First-principles data

monoclinic Cu$_{2}$CdGeS$_{3}$Se in Cm by DFT-PBEsol -> formation energy -0.41 eV per atom
hexagonal U$_{2}$Zr in P6/mmm by rMS-RPBEl -> formation energy 0.15 eV per atom
Pb4CdS3Se2 in I4mm by PET-OMat-S (machine-learned potential) -> lowest Γ-point phonon frequency excluding acoustic modes (imaginary reported as negative) -28.82 1/cm
CdNi2Br6 in P-31m by SCAN -> net magnetization 0.44 μB/atom
monoclinic Zr$_{2}$SnSSe$_{5}$ in Cm by r²SCAN+D3(BJ) -> formation energy -1.18 eV per atom
monoclinic Ge$_{2}$H$_{2}$Cl$_{4}$ in P2$_{1}$/c by r²SCAN+D3(BJ) -> average volume per atom 23.5 Å³/atom
rhombohedral CsICl$_{6}$ in R$\bar{3}$ by WC -> theoretical direct gap E$_{g}$,dir 2.660 eV
trigonal NbW$_{4}$Si$_{3}$C$_{8}$ in P3m1 by BLYP -> average DOS within approximately ±0.4 eV of the Fermi level 0.482 states/eV per atom
orthorhombic MnFe$_{3}$PtCo in Pmm2 by PET-OMat-S (machine-learned potential) -> bulk modulus 25 GPa
triclinic C$_{6}$H$_{2}$B$_{2}$F$_{2}$Se$_{4}$ in P$\bar{1}$ by mBEEF (remark: doubtful: it includes the strain energy of another functional's geometry) -> formation energy -0.44 eV per atom
hexagonal YCo in P6$_{3}$/mmc, at the lattice parameters of YRu by DFT-PBEsol -> average DOS within approximately ±0.2 eV of the Fermi level 0.618 states/eV per atom, average Fermi velocity 4.421 10⁵ m/s, spin polarisation near the Fermi level -4.81 %, maximum atom-resolved spin moment 0.868 μ_B
SiSe2 in Ibam, +1.5% uniaxial strain along [100], other dimensions held by HSE06+D3 -> theoretical band gap 3.00 eV [experimental value: unstrained SiSe2 (phase not stated): band gap 2.4 eV]
hexagonal VPdGa in P6$_{3}$/mmc by DFT (r2SCAN) (remark: not the ground state; doubtful) -> average volume per atom 14.2 Å³/atom
tetragonal TiFePd$_{2}$ in I4/mmm by hybrid DFT (HSE06) -> net magnetization 0.75 μB/atom
orthorhombic barium metasilicate, -3.6% (100) biaxial strain by DFT-PBEsol -> effective mass of electrons 0.42 m_e
monoclinic Ba$_{2}$Ag$_{2}$ZrSe$_{4}$S in Cm by MS0 -> effective mass of electrons 0.53 m_e